First-principles data

Q: What does B3LYP-D4/C-PCM with 12 explicit outer waters give for [Pd(C2H3O2)(H2O)3]⁺ in aqueous solution (square planar, singlet, ligand bound by 1 carboxyl O; ligand, in any protonation state: acetate)?
A: The average Pd–O(carboxyl) bond length is 2.030 Å, the d_avg(Pd–OH₂) is 2.040 Å, the number of solute–H···OH₂ hydrogen bonds to the outer waters is 5 and the H-bond count with outer waters (solute as acceptor) is 3.